With r²SCAN, we obtain for Ta3CdP2S2 [P-6m2] a density ρ of 8.88 g/cc, an energy relative to competing phases of 20 meV atom⁻¹, a cohesion energy of 5.68 eV per atom and a Fermi-level density of states of 0.25 per eV per atom.

With r²SCAN, we obtain for In17Al15O48 [P-1] a density ρ of 6.51 g/cc and a cohesion energy of 5.36 eV per atom.

With HSE, we obtain for BaNd2In2O7 [P42/mnm] a density ρ of 7.14 g/cc and an energy relative to competing phases of 6 meV atom⁻¹.

With r²SCAN, we obtain for Sc6WN8 [Fm-3m] a density ρ of 5.29 g/cc, an energy relative to competing phases of 38 meV atom⁻¹ and a cohesion energy of 6.49 eV per atom.

With r²SCAN, we obtain for VRh4Cd4Zn [Cmmm] a density ρ of 10.10 g/cc, an energy relative to competing phases of 35 meV atom⁻¹, a cohesion energy of 3.52 eV per atom and a Fermi-level density of states of 0.45 per eV per atom.

With r²SCAN+rVV10, we obtain for Eu2RuH6 [Fm-3m] a density ρ of 6.68 g/cc, an energy relative to competing phases of -208 meV atom⁻¹ and a cohesion energy of 3.53 eV per atom.

With r²SCAN, we obtain for Ba2NiGe2 [Cmmm] a density ρ of 5.96 g/cc, an energy relative to competing phases of 48 meV atom⁻¹, a cohesion energy of 3.87 eV per atom and a Fermi-level density of states of 0.54 per eV per atom.

Calculations on K15O8 [F-43m] with r²SCAN yield a density ρ of 2.32 g/cc, an energy relative to competing phases of 39 meV atom⁻¹ and a cohesion energy of 2.67 eV per atom.

With r²SCAN, we obtain for Ti9Ru15Ge8 [P42/nnm] a density ρ of 9.45 g/cc, a cohesion energy of 5.96 eV per atom and a Fermi-level density of states of 0.138 per eV per atom.

With r²SCAN, we obtain for Ca2TiO3 [P63/mmc] a density ρ of 4.05 g/cc and a cohesion energy of 5.82 eV per atom.

Calculations on Sr6Te2O13 [P1] with r²SCAN yield a density ρ of 4.91 g/cc, an energy relative to competing phases of 81 meV atom⁻¹ and a cohesion energy of 4.84 eV per atom.

With r²SCAN+D4, we obtain for AlSiTe3 [P-31m] a density ρ of 4.95 g/cc and an energy relative to competing phases of -8 meV atom⁻¹.

With r²SCAN, we obtain for MgPt2Al [Fm-3m] a density ρ of 12.37 g/cc, an energy relative to competing phases of 54 meV atom⁻¹, a cohesion energy of 5.14 eV per atom and a Fermi-level density of states of 0.37 per eV per atom.

Calculations on Bi10PdO9Br10 [P-4] with r²SCAN+rVV10 yield a density ρ of 8.06 g/cc, an energy relative to competing phases of 94 meV atom⁻¹ and a cohesion energy of 3.47 eV per atom.

Calculations on Zr2Ir [I4/mcm] with r²SCAN yield a density ρ of 10.19 g/cc, an energy relative to competing phases of 33 meV atom⁻¹, a cohesion energy of 6.90 eV per atom and a Fermi-level density of states of 0.97 per eV per atom.

With r²SCAN, we obtain for VNi3 [Cmcm] a density ρ of 8.68 g/cc, an energy relative to competing phases of 10 meV atom⁻¹, a cohesion energy of 4.87 eV per atom and a Fermi-level density of states of 0.71 per eV per atom.